MnRh6Pd (space group P4/mmm) by r2SCAN => shortest Mn–Rh bond length 2.67 angstrom, shortest Rh–Rh distance 2.67 angstrom, shortest Rh–Pd bond length 2.69 angstrom
SrPd2In3 (space group Cmcm) by r2SCAN => Pd quadrupolar coupling constant CQ (absolute value) 59.4 MHz, frequency of the uppermost Pd NQR line 17.7 MHz